As2OSeS (#12) was studied in HSE06+D3, where its conduction-band effective mass equals 0.39 m_0.
Lanthanum substituting for tantalum (LaTa) in C40 TaSi2 (#181) (1 out of 18) was studied in SG4, where its N(E) within ~0.4 eV of EF equals 0.298 states/eV per atom.
The (110) surface of MgYScAl (F-43m) (10.0 Å film) was studied in HSE06 hybrid DFT (remark: doubtful: it includes the strain energy of another functional's geometry), where its E_surf equals 1.20 J/m^2.
The (100) facet of Ta4Ga2C (#55) (10.8 Å slab) was studied in r2SCAN+SOC, where its E_surf equals 2.69 J/m^2.